Within r²SCAN, the Sc-Sn compound ScSn in No. 225 is found to have a density of 5.28 g/cm³, a cohesive energy of 4.02 eV/atom and a states at Fermi level of 0.911 per eV per atom.

Na6 O6 Te1 in No. 14 was studied in r²SCAN, where its density equals 3.58 g/cm³, its energy above competing phases equals 43 meV/atom and its cohesive energy equals 3.59 eV/atom.

manganese gallium carbide (Mn$_3$GaC) in No. 221 was studied in r²SCAN, where its density equals 6.48 g/cm³, its energy above competing phases equals -9 meV/atom, its cohesive energy equals 4.18 eV/atom and its states at Fermi level equals 0.46 per eV per atom.

Within r²SCAN, Li2 S4 Si1 Sr1 in No. 121 is found to have a density of 2.61 g/cm³ and a cohesive energy of 4.26 eV/atom. As measured, it has a density of 2.661 g/cm³ (tetragonal, X-ray density).

cubic MgO$_2$ was studied in r²SCAN, where its density equals 3.31 g/cm³, its energy above competing phases equals 121 meV/atom and its cohesive energy equals 4.33 eV/atom. When it is measured, the density is 3.3 g/cm³ and the cohesive energy is 303.6 kcal/mol (single crystal, atomization enthalpy at 298.15 K).

Within r²SCAN, Mg2PN3 in Cmc21 is found to have a density of 3.12 g/cm³, an energy above competing phases of -244 meV/atom and a cohesive energy of 4.65 eV/atom.

CsK2PrSb2O6 in P-3m1 was studied in r²SCAN+rVV10, where its density equals 4.48 g/cm³.

Within r²SCAN, the Mn-Co-Ga compound Mn$_{15}$Co$_4$Ga in No. 123 is found to have a density of 7.07 g/cm³, an energy above competing phases of 82 meV/atom, a cohesive energy of 3.60 eV/atom and a states at Fermi level of 0.76 per eV per atom.

Within r²SCAN, zinc hafnium oxide (Zn$_2$HfO$_4$) in No. 95 is found to have a density of 7.56 g/cm³, an energy above competing phases of 77 meV/atom and a cohesive energy of 5.44 eV/atom.

Within r²SCAN, rock-salt BaS in Fm-3m is found to have a density of 4.20 g/cm³ and an energy above competing phases of -334 meV/atom. When it is measured, the density is 4.25 g/cm³ (cubic, 298 K).

Within r²SCAN, dysprosium iron silicide (Dy$_3$Fe$_2$Si$_3$) in No. 63 is found to have a density of 7.59 g/cm³, an energy above competing phases of 34 meV/atom and a states at Fermi level of 0.60 per eV per atom.

2H-NbSe$_2$ in No. 194 was studied in r²SCAN+rVV10, where its density equals 6.12 g/cm³, its energy above competing phases equals -47 meV/atom, its cohesive energy equals 5.04 eV/atom and its states at Fermi level equals 0.28 per eV per atom. As measured, NbSe2 (P63/mmc) has a density of 6.3 g/cm³.

Within r²SCAN, Ca2TiSiO6 in Fm-3m is found to have a density of 4.11 g/cm³, an energy above competing phases of 82 meV/atom and a cohesive energy of 6.34 eV/atom.

Cu4Mo5O17 in P-1 was studied in r²SCAN+U+rVV10, where its density equals 5.37 g/cm³ and its energy above competing phases equals 29 meV/atom.

Within r²SCAN, Bi2Si3O9 in P63/m is found to have a density of 5.56 g/cm³, an energy above competing phases of 3 meV/atom and a cohesive energy of 5.60 eV/atom.

Within HSE06, calcium vanadium oxide (CaV$_3$O$_5$) in No. 63 is found to have a density of 4.85 g/cm³ and an energy above competing phases of 42 meV/atom.

Within r²SCAN, hafnium vanadium germanide (HfVGe) in No. 139 is found to have a density of 10.06 g/cm³, an energy above competing phases of -71 meV/atom, a cohesive energy of 5.66 eV/atom and a states at Fermi level of 0.33 per eV per atom.

Within r²SCAN+rVV10, Ca6ZrSe8 in Fm-3m is found to have a density of 3.98 g/cm³, an energy above competing phases of 12 meV/atom and a cohesive energy of 4.90 eV/atom.

CaIr3 in Pm-3m was studied in r²SCAN, where its density equals 16.07 g/cm³, its cohesive energy equals 5.82 eV/atom and its states at Fermi level equals 0.794 per eV per atom.

Within r²SCAN, rock-salt ZnS in No. 225 is found to have a density of 4.99 g/cm³ and a cohesive energy of 2.88 eV/atom. In the lab, ZnS (zinc blende, F-43m) shows a cohesive energy of 609 kJ/mol. In the lab, ZnS (α, P63mc) shows a density of 3.98 g/cm³ (300 K).

Within r²SCAN, Ag1 Ga2 I1 Te3 in No. 1 is found to have a density of 5.40 g/cm³, an energy above competing phases of 46 meV/atom and a cohesive energy of 2.74 eV/atom.

ordered Hg$_{0.5}$Cd$_{0.5}$Se$_{0.5}$S$_{0.5}$ in No. 160 was studied in r²SCAN+rVV10, where its density equals 6.53 g/cm³, its energy above competing phases equals 37 meV/atom and its cohesive energy equals 2.43 eV/atom.

magnesium chromium oxide (MgCrO$_4$) in No. 12 was studied in r²SCAN, where its density equals 3.15 g/cm³, its energy above competing phases equals 14 meV/atom and its cohesive energy equals 5.02 eV/atom.

Within r²SCAN, the Eu-Pd-Au-Ga compound Eu$_2$Pd$_3$AuGa$_4$ in No. 115 is found to have a density of 9.24 g/cm³, an energy above competing phases of 45 meV/atom, a cohesive energy of 3.87 eV/atom and a states at Fermi level of 0.70 per eV per atom.

iron aluminum titanium oxide (FeAlTiO$_5$) in No. 12 was studied in r²SCAN+U, where its density equals 4.02 g/cm³ and its energy above competing phases equals 59 meV/atom.

Within r²SCAN, magnesium ruthenium oxide (Mg$_3$RuO$_6$) in No. 148 is found to have a density of 4.20 g/cm³, an energy above competing phases of 59 meV/atom, a cohesive energy of 4.96 eV/atom and a states at Fermi level of 0.31 per eV per atom.

Within HSEsol, Bi2In2Te5 in P-3m1 is found to have a density of 7.54 g/cm³ and an energy above competing phases of 88 meV/atom.

Within r²SCAN+rVV10, As1 S2 in No. 4 is found to have a density of 3.39 g/cm³, an energy above competing phases of 18 meV/atom and a cohesive energy of 3.20 eV/atom.

beryllium zinc tin arsenide (BeZnSn$_2$As$_4$) in No. 82 was studied in r²SCAN, where its density equals 5.35 g/cm³ and its energy above competing phases equals 5 meV/atom.

ordered Ba$_{0.75}$Sr$_{0.25}$O in No. 221 was studied in r²SCAN, where its density equals 5.74 g/cm³, its energy above competing phases equals 36 meV/atom and its cohesive energy equals 5.19 eV/atom.

Within PBEsol, PdSbTe in P213 is found to have a density of 8.48 g/cm³, an energy above competing phases of -26 meV/atom and a states at Fermi level of 0.44 per eV per atom.

Within r²SCAN+rVV10, Ca5 Cl1 Sb3 in No. 193 is found to have a density of 4.01 g/cm³ and a cohesive energy of 3.86 eV/atom.